ordered MoSe0.5S1.5 in P3m1, No. 156
functional: r²SCAN+rVV10
average volume per atom: 18.7 Å³/atom

ordered Cd0.75Zn0.25Se in P-43m, No. 215, selenium self-interstitial
functional: HSE06
(+1/0) donor level above the valence band: 0.39 eV
(+1/0) donor level below the conduction band: 1.31 eV